Simulation summary

| crystal | system | method | remark | result |
|---|---|---|---|---|
| hydroxylated m-HfO2(-111) (2.3 terminal OH/nm², 2.3 bridging OH/nm²) | reaction O-H* + Hf(NMe2)4 → O-Hf(NMe2)3* + HNMe2 (Hf(NMe2)4 = tetrakis(dimethylamido)hafnium) at a full inhibitor layer of (dimethylamino)trimethylsilane (bound by SiMe3(NMe2) + H* → SiC3H9* + C2H7N; 3.1 per nm²), less one molecule per cell,, surface cell area 1.31 nm² | HSE06-D3(BJ)//r2SCAN+rVV10 | not checked against measurements; a surface atom is drawn up, over an unknown barrier; other bonds change too; the reference layer relaxed to a lower form | reaction energy (from the separated reactants to the separated products) -1.45 eV |
| bare (111) face of copper | reaction [C6H6N]* + TiBr4 → Br* + [C6H6N]TiBr3 at a full inhibitor layer of aniline (bound by aniline → C6H6N* + ½ H2; 5.4 per nm²), less one molecule per cell,, surface cell area 1.48 nm² | rev-vdW-DF2//r2SCAN+rVV10 | not checked against measurements | reaction energy (from the separated reactants to the separated products) -0.72 eV |
| GaN(0001) with 3/4 ML OH and 1/4 ML H2O on the top-layer Ga atoms | reaction O-H* + MoCl5 → O-MoCl4* + HCl, surface cell area 1.05 nm² | HSE06-D3(BJ)//r2SCAN+rVV10 | not checked against measurements; other bonds change too; the polar slab has an unscreened field; the slab has a lower form | reaction energy (from the separated reactants to the adsorbed products) -1.44 eV; reaction energy (from the separated reactants to the separated products) -1.14 eV; desorption energy of the gaseous product 0.30 eV |
| NH2- and H-passivated Si(100)-(2×1) with one of each on every dimer and the NH2 groups lined up on a single side of the row | reaction Si-H* + Hf(NEtMe)4 → Si-Hf(NEtMe)3* + HNEtMe (Hf(NEtMe)4 = tetrakis(ethylmethylamido)hafnium), surface cell area 1.18 nm² | rev-vdW-DF2//r2SCAN+rVV10 | not checked against measurements | reaction energy (from the separated reactants to the adsorbed products) -0.17 eV; reaction energy (from the separated reactants to the separated products) 0.09 eV; reaction energy (from the separated reactants to the separated products, with the surface annealed) -0.35 eV; desorption energy of the gaseous product 0.26 eV |
| wurtzite CoO(0001) with 5.7 bridging OH per nm² (a model of cobalt's native oxide) | reaction Ru(EtCp)2 → C14H17Ru* + H* (by C-H scission, and then H2O leaves to the gas; Ru(EtCp)2 = bis(ethylcyclopentadienyl)ruthenium) at a full inhibitor layer of (dimethylamino)trimethylsilane (bound by SiMe3(NMe2) + H* → SiC3H9* + C2H7N; 2.8 per nm²), 1.40 nm² cell | r2SCAN+rVV10 | not checked against measurements | reaction energy (from the separated reactants to the adsorbed products) 1.32 eV; reaction energy (from the separated reactants to the separated products) 2.23 eV |
| bare (0001) face of cobalt | reaction [C4H9O3P]H* + MoO2Cl2 → [C4H9O3P]MoOCl2(OH)* at a full inhibitor layer of butylphosphonic acid (bound by BuPO3H2 → PC4H10O3* + ½ H2; 5.4 per nm²), surface cell area 1.47 nm² | rev-vdW-DF2//r2SCAN+rVV10 | not checked against measurements | reaction energy (from the separated reactants to the adsorbed products) 2.40 eV |
| hydroxylated rutile SnO2(110), with 4.7 terminal OH and 4.7 bridging OH per nm² | reaction O-H* + MoF6 → O-MoF5* + HF, 1.29 nm² cell | ωB97M-V//r2SCAN+rVV10 | not checked against measurements; sensitive to the slab's thickness | reaction energy (from the separated reactants to the separated products, with the surface annealed) -0.50 eV |
| bare (111) face of platinum | reaction MoO2(acac)2 → C10H13MoO6* + H* (by C-H scission; MoO2(acac)2 = bis(acetylacetonato)dioxomolybdenum), surface cell area 1.67 nm² | rev-vdW-DF2//r2SCAN+rVV10 | not checked against measurements; its electronic state is in doubt | reaction energy (from the separated reactants to the adsorbed products) -2.01 eV |
| Ru(0001) with O adatoms occupying 25% of the hcp hollow sites in a (2×2) array | reaction HfCp(NMe2)3 → Hf(C5H5)(NMe2)2* + NMe2* (HfCp(NMe2)3 = (cyclopentadienyl)tris(dimethylamido)hafnium), surface cell area 1.01 nm² | optB88-vdW//r2SCAN+rVV10 | not checked against measurements | reaction energy (from the separated reactants to the adsorbed products, with the surface annealed) -2.54 eV |
| amorphous SiO2 with 4.1 OH/nm² | reaction [C6H5O]* + HfCl4 → Cl* + [C6H5O]HfCl3 at a full inhibitor layer of phenol (bound by phenol + OH* → C6H5O* + H2O; 4.1 per nm²), less one molecule per cell,, surface cell area 1.45 nm² | r2SCAN+rVV10 | not checked against measurements; one patch of a glass that a learned potential made; the slab has a lower form | reaction energy (from the separated reactants to the adsorbed products) -0.14 eV; reaction energy (from the separated reactants to the separated products) 0.64 eV |
| clean TiN(100) | reaction [C4H4N]* + Mo(CO)6 → [C4H4N]Mo(CO)5* + CO at a full inhibitor layer of pyrrole (bound by pyrrole → C4H4N* + ½ H2; 3.9 per nm²), surface cell area 1.78 nm² | rev-vdW-DF2//r2SCAN+rVV10 | not checked against measurements; other bonds change too | reaction energy (from the separated reactants to the adsorbed products) 0.48 eV; reaction energy (from the separated reactants to the separated products) 0.49 eV |
| disordered RuO2 adlayer on Ru(0001) with surface OH coverage of 3.8 per nm² (model of native RuOx on Ru) | reaction Ru(chd)(CO)3 → C9H7O3Ru* + H* (by C-H scission; Ru(chd)(CO)3 = tricarbonyl(1,3-cyclohexadiene)ruthenium), surface cell area 1.57 nm² | optB88-vdW//r2SCAN+rVV10 | not checked against measurements; its electronic state is in doubt; one patch of a glass that a learned potential made | reaction energy (from the separated reactants to the adsorbed products) -1.50 eV |
| model native oxide of Mo: a-MoO3, 4.1 OH nm⁻² | reaction [C5H4N]H* + MoCl5 → [C5H4N]MoCl4* + HCl at a full inhibitor layer of pyridine (bound by pyridine → C5H4N* + H*; 2.0 per nm²), less one molecule per cell,, surface cell area 1.46 nm² | optB88-vdW//r2SCAN+rVV10 | not checked against measurements; one patch of a glass that a learned potential made | reaction energy (from the separated reactants to the adsorbed products) -0.07 eV; reaction energy (from the separated reactants to the separated products) 0.59 eV |
| hydroxylated wurtzite ZnO(0001), with 5.6 bridging OH per nm² | reaction Ru(tmm)(CO)3 → Ru(tmm)(CO)2* + CO (Ru(tmm)(CO)3 = tricarbonyl(trimethylenemethane)ruthenium) at a full inhibitor layer of (dimethylamino)trimethylsilane (bound by SiMe3(NMe2) + H* → SiC3H9* + C2H7N; 2.8 per nm²), less one molecule per cell,, 1.44 nm² cell | r2SCAN+rVV10 | not checked against measurements; the polar slab has an unscreened field | reaction energy (from the separated reactants to the adsorbed products) 0.38 eV; reaction energy (from the separated reactants to the separated products) 0.38 eV |
| bare W(110) | reaction SiH3(NSi2H6) → SiH2(NSi2H6)* + H* at a full inhibitor layer of butanethiol (bound by BuSH → C4H9S* + ½ H2; 6.1 per nm²), less one molecule per cell,, 1.48 nm² cell | optB88-vdW//r2SCAN+rVV10 | not checked against measurements; other bonds change too; the reference layer relaxed to a lower form | reaction energy (from the separated reactants to the adsorbed products) -1.65 eV |
| (2×1)-O/Mo(110) with 1/2 ML of O at 3-fold sites | reaction Ru(tmm)(CO)3 → RuC6H6O2* + CO* (Ru(tmm)(CO)3 = tricarbonyl(trimethylenemethane)ruthenium) at a full inhibitor layer of aniline (bound by aniline → C6H6N* + ½ H2; 3.9 per nm²), less one molecule per cell,, surface cell area 1.82 nm² | rev-vdW-DF2//r2SCAN+rVV10 | not checked against measurements | reaction energy (from the separated reactants to the adsorbed products) 0.51 eV |